Calculated properties

At the r2SCAN ΔSCF level, a Zn atom occupying an Al lattice site in rhombohedral perovskite LaAlO₃ (charge -1, atom: O with 1 Al at 1.83 Å, 1 Zn at 2.03 Å and 4 La at 2.44 to 2.90 Å, 2.0 Å from the defect) (remark: such values missed their lab check) shows a core-level O 1s binding-energy shift (relative to the perfect crystal) of -0.48 eV, an initial-state part of the O 1s shift (relative to the perfect crystal) of -0.32 eV and a final-state (screening) part of the O 1s shift (relative to the perfect crystal) of -0.16 eV. According to BEEF-vdW on rev-vdW-DF2 geometries, an ordered monolayer of the carboxylic acid C7H6O2 (R-COOH → RCOO* + ½ H2, R = phenyl) on clean iridium (111) surface (Γ = 5.24 molecules nm⁻², 2/cell) (remark: this kind of calculation missed its lab check; such changes were mostly too negative) has a change in work function on coating of -2.32 eV. At the B3LYP-D4/C-PCM level, the second transition state in the aqueous cleavage of the Si-H bond of SiH(OH)2-H by F⁻ (3 further explicit waters, etchant at 1 mol/L, associative path; at this point: Si-H breaks) shows a Si-H distance (bond to the leaving group) of 2.429 Å and a magnitude of the imaginary frequency of 356 cm-1. At the r2SCAN on HSE06 geometries level, Sr on Hf's site next to Sr on Hf's site in HfO2 (Pca21) (charge 0, spin 1, about C1 symmetry, nucleus: O with 2 Hf at 2.02 to 2.07 Å, 1 O at 2.23 Å and 1 Sr at 2.57 Å, 3.14 Å from the atom with the most spin) (remark: the electron may be partly the host's own) shows a quadrupole coupling eQVzz/h of ¹⁷O of -7.96 MHz and a net spin on the atom (in its Voronoi cell) of 0.485 electrons.